Calculated properties

When the gas-phase reaction GaH2(OEt) → GaH2 + OEt is calculated with PBE0-D3(BJ), the reactant Ga-O distance to the leaving group is 1.776 Å, the total Mayer-Wiberg bond order to the leaving ligand is 0.90, the k_rel (relaxed force constant) of the bond undergoing dissociation is 369 N/m, the q_Bader(leaving ligand) in the reactant is -0.64 e and the vertical bond dissociation energy, electronic energy only is 401 kJ mol⁻¹. When the gas-phase reaction GaMe2(OCH2CF3) → GaMe2 + OCH2CF3 is calculated with PBE0-D3(BJ), the reactant Ga-O distance to the leaving group is 1.812 Å, the total Mayer-Wiberg bond order to the leaving ligand is 0.78, the k_rel (relaxed force constant) of the bond undergoing dissociation is 305 N/m, the q_Bader(leaving ligand) in the reactant is -0.71 e and the vertical bond dissociation energy, electronic energy only is 429 kJ mol⁻¹. When the gas-phase reaction GaH3(thf) → GaH3 + THF (thf: tetrahydrofuran) is calculated with PBE0-D3(BJ), the reactant Ga-O distance to the leaving group is 2.124 Å, the total Mayer-Wiberg bond order to the leaving ligand is 0.33, the k_rel (relaxed force constant) of the bond undergoing dissociation is 70 N/m, the q_Bader(leaving ligand) in the reactant is 0.06 e and the vertical bond dissociation energy, electronic energy only is 87 kJ mol⁻¹. When the gas-phase reaction GaBr3(OMe2) → GaBr3 + Me2O is calculated with PBE0-D3(BJ), the reactant Ga-O distance to the leaving group is 2.053 Å, the total Mayer-Wiberg bond order to the leaving ligand is 0.35, the k_rel (relaxed force constant) of the bond undergoing dissociation is 90 N/m, the q_Bader(leaving ligand) in the reactant is 0.07 e and the vertical bond dissociation energy, electronic energy only is 122 kJ mol⁻¹. When the gas-phase reaction GaMe2(OMe) → GaMe2 + OMe is calculated with PBE0-D3(BJ), the reactant Ga-O distance to the leaving group is 1.790 Å, the total Mayer-Wiberg bond order to the leaving ligand is 0.85, the k_rel (relaxed force constant) of the bond undergoing dissociation is 345 N/m, the q_Bader(leaving ligand) in the reactant is -0.67 e and the vertical bond dissociation energy, electronic energy only is 404 kJ mol⁻¹. When the gas-phase reaction GaMe2(OPh) → GaMe2 + OPh is calculated with PBE0-D3(BJ), the reactant Ga-O distance to the leaving group is 1.815 Å, the total Mayer-Wiberg bond order to the leaving ligand is 0.76, the k_rel (relaxed force constant) of the bond undergoing dissociation is 298 N/m, the q_Bader(leaving ligand) in the reactant is -0.71 e and the vertical bond dissociation energy, electronic energy only is 371 kJ mol⁻¹. We ran PBE0-D3(BJ) on the gas-phase reaction GaCl2(OSiMe3) → GaCl2 + OSiMe3 and found that its reactant Ga-O distance to the leaving group is 1.738 Å, its total Mayer-Wiberg bond order to the leaving ligand is 0.88, its k_rel (relaxed force constant) of the bond undergoing dissociation is 431 N/m, its q_Bader(leaving ligand) in the reactant is -0.60 e and its vertical bond dissociation energy, electronic energy only is 426 kJ mol⁻¹. When the gas-phase reaction Ga(thd)3 → Ga(thd)2 + thd (thd: 2,2,6,6-tetramethyl-3,5-heptanedionato) is calculated with PBE0-D3(BJ), the reactant Ga-O distance to the leaving group is 1.963 Å, the total Mayer-Wiberg bond order to the leaving ligand is 0.86, the q_Bader(leaving ligand) in the reactant is -0.71 e and the vertical bond dissociation energy, electronic energy only is 510 kJ mol⁻¹.